Computed values

r²SCAN+rVV10 predicts that Cr3S4-type Co3Se4 has a net magnetic moment of 0.0 μB/atom.
r2SCAN meta-GGA predicts that hexagonal Mn5Si3 [P63/mcm] has a shear modulus of 89 GPa and a Young's modulus of 222 GPa.
HSEsol gives monoclinic CuErLi2Br6 [C2] a density of 4.60 g/cm³ and an energy above competing phases of 27 meV/atom.
r2SCAN meta-GGA predicts that orthorhombic AlZr4N2 [Cmcm] has a volume of 16 Å³/atom.
r²SCAN0 gives cubic CaNaP [F-43m] (remark: without LO-TO splitting) a highest zone-center phonon frequency of 240 cm-1.
r2SCAN meta-GGA predicts that monoclinic Zn2Rb2O3 [P21/c] has a density of 5.22 g/cm³ and an energy above competing phases of 56 meV/atom.
r2SCAN meta-GGA predicts that the (001) surface of Ta2B [I4/mcm] has a work function of 5.1 eV.
r2SCAN meta-GGA gives trigonal CdNa2TeS [P3m1] a density of 4.01 g/cm³, an energy above competing phases of 2 meV/atom and a cohesive energy of 2.70 eV/atom.
r2SCAN meta-GGA gives cubic Cr4FeCuSe8 [F-43m] a bulk modulus of 78 GPa.
a learned potential, harmonic, on a structure that the potential relaxed and DFT didn't predicts that rhombohedral VAlO3 [R-3] has a lowest optical phonon at Γ (negative if imaginary) by a learned potential of 258 cm⁻¹, a highest phonon at Γ without the LO shift by a learned potential of 751 cm⁻¹, a lowest phonon among the waves that double the cell (negative if imaginary) by a learned potential of 169 cm⁻¹, a most imaginary phonon (negative, or 0 if there is none) by a learned potential of 0 cm⁻¹, a top of the phonon spectrum by a learned potential of 780 cm⁻¹ and a mean phonon frequency by a learned potential of 437 cm⁻¹.
perturbation theory (r²SCAN) predicts that hexagonal BaKSb [P-62m] has an electronic permittivity, as AMSET was given it of 7.5.
r²SCAN+rVV10 predicts that monoclinic Zn2Ba3P4 [C2/m] has a net magnetic moment of 0.0 μB/atom.
r²SCAN+rVV10 gives Bi2SiO5 [Cmc21] a formation energy of -2.0 eV/atom.
r²SCAN+U predicts that tetragonal V2TiO6 [P42/mnm] has a formation energy of -2.7 eV/atom.
Slack's formula on r²SCAN's elastic constants predicts that rhombohedral WTaAgO6 [R3] has a lattice thermal conductivity at 300 K by Slack's formula of 0.6 W/(m K).
r2SCAN meta-GGA predicts that orthorhombic CdNaPO4 [Pnma] has a theoretical least direct gap of 3.75 eV.
HSE06 hybrid DFT predicts that monoclinic CaGeTe2 [Pm] has a theoretical band gap of 1.3 eV.
DFT (PBEsol) predicts that RuO2 [P42/mnm] has a bulk modulus of 284 GPa. Experimentally, it has a bulk modulus of 270 GPa.
HSE06, with a whole hole gives trigonal CeLi2P2 [P-3m1] (element: P, hole: whole) a first inflection of the P K edge in HSE06 of 2140.0 eV, a first peak of the P K edge in HSE06 of 2143.9 eV, a cross-section at the first peak of the P K edge in HSE06 of 0.12 Mb and a tallest peak of the P K edge in HSE06 of 2147.9 eV.
r²SCAN+U+rVV10 gives monoclinic W4Gd2O15 [P21/c] a volume of 16 Å³/atom.
r²SCAN with the coupling to phonons gives trigonal Al2WV3C2 [P3m1] a Sommerfeld coefficient γ in r2SCAN of 13.07 mJ/(mol K²).
r²SCAN+rVV10 predicts that the tetragonal SnZnLi2Se4(2 1 1) surface [I-4] has a surface energy of 0.6 J/m2.
r²SCAN, with independent particles predicts that CoZn2 [I41/amd] has a film's extinction coefficient k at 248 nm of 2.93 and a film's refractive index n at 248 nm of 1.67.
r²SCAN+U gives HfWO4 [I41/amd] a density of 11.25 g/cm³ and an energy above competing phases of 46 meV/atom.
r2SCAN meta-GGA predicts that tetragonal Zr3P [P42/n] has a volume of 20 Å³/atom.
B3LYP gives Cd3ZnTe4 [I-42m] a theoretical least direct gap of 1.57 eV, a theoretical band gap with spin-orbit coupling of 1.26 eV, a density of 5.34 g/cm³ and an energy above competing phases of 4 meV/atom.
r²SCAN, on the structure from HSEsol, of the electrons alone, at long wavelengths gives tetragonal TlSe [I4/mcm] a refractive index in r2SCAN of 3.242 and a birefringence in r2SCAN of 0.295.
r2SCAN meta-GGA gives cubic InAuLi2 [F-43m] a formation energy of -0.5 eV/atom.
r²SCAN+rVV10 gives tetragonal Al2Se3 [I41md] a formation energy of -1.0 eV/atom. Experiment gives Al2Se3 (phase not stated) a formation enthalpy of -129 kcal/mol (298 K).
Meep, on r²SCAN gives MnCo [R-3m] a contrast of the mask's dense lines of 93.3 % and a mask's difference in best focus between two pitches of 13.4 nm.
HSE06+D3 gives monoclinic SnHfO4 [P2/c] a theoretical least direct gap of 5.49 eV, a density of 8.44 g/cm³ and an energy above competing phases of 35 meV/atom.
r²SCAN, from the optical spectrum predicts that tetragonal Nb2BaNaO6 [P4/mmm] (wavelength: 633, thickness: 10) has a plasma energy of the free electrons of 3.73 eV.